Compound & Symmetry & Case & Method & Result \\
\hline
NbVN$_2$ & Imm2 & - & PBEsol & formation energy per atom -1.34 eV/atom \\
RbCuC$_2$ & P4$_2$/mmc & germanium replacing carbon (GeC), site fraction 1/16 & r²SCAN+rVV10 & substitution energy E$_{sub}$ 2.14 eV \\
Mg2VI6 & C2/m & - & rVV10 & formation energy per atom -1.20 eV/atom \\
K$_2$CdSnS$_4$ & C2 & - & r²SCAN & V/N 28.7 Å³/atom \\
cobalt distannide & I4/mcm & copper replacing cobalt (CuCo), site fraction 1/8 & r²SCAN & a-axis length 6.340 Å; c-axis length 5.459 Å; doped-site bond distance d$_{avg}$, averaged over the 10 nearest neighbours 2.766 Å; volumetric strain based on volume per atom 1.508 % \\
Fe5CoPd2Ni2 & P4/mmm & Mn substituting for Fe (next to 4 Co, 4 Fe and 4 Ni), 5% Mn & r²SCAN & D(E) averaged from about 0.4 eV below to about 0.4 eV above E$_F$ 0.671 states/eV per atom; spin polarization ratio near the Fermi energy -60.91 %; cell spin magnetic moment 77.86 μ_B; largest atomic spin magnetic moment 3.547 μ_B \\
In$_6$NP$_3$As$_2$ & Cm & - & PBEsol & shear modulus (VRH average) 28.71 GPa; Young's modulus (Voigt–Reuss–Hill average) 75.36 GPa; Poisson's ratio (Hill) 0.312; empirical Vickers hardness estimate 4.336 GPa \\
Au$_3$Cu$_2$(001) surface & Immm & 15.0 Å thin film & r²SCAN & electron work function 5.00 eV \\